First-principles data

Q: What does rVV10 give for N2Se3O2 (space group C2/c)?
A: The Hill shear modulus is 9.86 GPa, the E_VRH is 25.51 GPa and the Poisson's ratio νH in the Hill approximation is 0.293.